Task: estimate the r²SCAN+rVV10 result for tetragonal lanthanum nickel copper germanide (LaNiCuGe2) (I-4m2).
Answer: net spin moment 0.0 μ_B/atom

Task: estimate the r2SCAN result for monoclinic CsSbSe2 (Cc).
Answer: net spin moment 0.0 μ_B/atom

Task: estimate the r²SCAN+rVV10 result for orthorhombic indium tin chloride (InSnCl3) (Pnma).
Answer: net spin moment 0.0 μ_B/atom

Task: estimate the r2SCAN result for In2TeS (R-3m).
Answer: net spin moment 0.0 μ_B/atom

Task: estimate the r2SCAN result for skutterudite CeOs4P12.
Answer: net spin moment 0.0 μ_B/atom

Task: estimate the r²SCAN+rVV10 result for trigonal potassium copper selenide (KCu8Se8) (P-3m1).
Answer: net spin moment 0.0 μ_B/atom

Q: What does PBEsol give for tetragonal scandium zirconium rhodium phosphide (ScZrRh5P2) (P4/mmm)?
A: The net spin moment is 0.0 μ_B/atom.

Task: estimate the r²SCAN+rVV10 result for SrGe2Se3 (P-3m1).
Answer: net spin moment 0.0 μ_B/atom

Q: What does r²SCAN+rVV10 give for Cs2Pd3Si3 (C2)?
A: The net spin moment is 0.0 μ_B/atom.

Task: estimate the PBEsol result for hexagonal Mo3S6Sb4Te2 (P-6m2).
Answer: net spin moment 0.0 μ_B/atom

Q: What does r2SCAN give for tetragonal erbium copper antimonide (ErCuSb2) (P4/nmm) (remark: 4f moments left out)?
A: The net spin moment is 0.0 μ_B/atom.

Task: estimate the r2SCAN result for Li5NbAl2 (R-3m).
Answer: net spin moment 0.0 μ_B/atom

Q: What does r²SCAN+rVV10 give for monoclinic ClS4Sb3 (P21)?
A: The net spin moment is 0.0 μ_B/atom.

Q: What does r2SCAN give for orthorhombic ScAuBe intermetallic (Pnma)?
A: The net spin moment is 0.0 μ_B/atom.

Task: estimate the r2SCAN result for orthorhombic calcium rhodium boride (CaRh2B2) (Fddd).
Answer: net spin moment 0.0 μ_B/atom

Task: estimate the r²SCAN+rVV10 result for monoclinic Na2SiTe4Zn (C2).
Answer: net spin moment 0.0 μ_B/atom

Q: What does HSE06 give for trigonal lanthanum actinium oxide (LaAcO3) (P3m1)?
A: The net spin moment is 0.0 μ_B/atom.

Q: What does r2SCAN give for ZrNbSe (P4/nmm)?
A: The net spin moment is 0.0 μ_B/atom.

Task: estimate the r2SCAN result for tetragonal ruthenium copper aluminum silicide (RuCu2AlSi) (P4/nmm).
Answer: net spin moment 0.0 μ_B/atom

Task: estimate the HSE06 result for Cs2LiYF6 (Fm-3m).
Answer: net spin moment 0.0 μ_B/atom

Q: What does r²SCAN+rVV10 give for trigonal Bi4IO (P-3m1)?
A: The net spin moment is 0.0 μ_B/atom.

Q: What does r2SCAN give for hexagonal lithium chloride (Li3Cl) (P63/m)?
A: The net spin moment is 0.0 μ_B/atom.

Q: What does r2SCAN give for cubic TaMnFeRu intermetallic (F-43m)?
A: The net spin moment is 0.0 μ_B/atom.

Q: What does r²SCAN+rVV10 give for rhombohedral lead iodide (PbI2) (R3m)?
A: The net spin moment is 0.0 μ_B/atom.

Task: estimate the r2SCAN result for KPd2Cd2 (I4/mmm).
Answer: net spin moment 0.0 μ_B/atom

Task: estimate the r2SCAN result for trigonal sodium vanadium oxide (Na3V5O14) (P31m).
Answer: net spin moment 0.0 μ_B/atom

Task: estimate the r²SCAN+U result for TlCrO3 (Pnma).
Answer: net spin moment 0.0 μ_B/atom

Q: What does r²SCAN+rVV10 give for hexagonal lanthanum aluminum iodide (La2Al2I) (P63/mmc)?
A: The net spin moment is 0.0 μ_B/atom.

Task: estimate the r2SCAN result for cubic Ti6Cu8Be15 intermetallic (Fm-3m).
Answer: net spin moment 0.0 μ_B/atom

Task: estimate the r2SCAN result for trigonal barium cadmium phosphide (Ba2Cd3P) (P-3m1).
Answer: net spin moment 0.0 μ_B/atom

Task: estimate the r2SCAN result for tetragonal cesium aluminum hydride (Cs2AlH5) (I4mm).
Answer: net spin moment 0.0 μ_B/atom

Task: estimate the r2SCAN result for tetragonal lanthanum platinum phosphide (LaPtP) (I41md).
Answer: net spin moment 0.0 μ_B/atom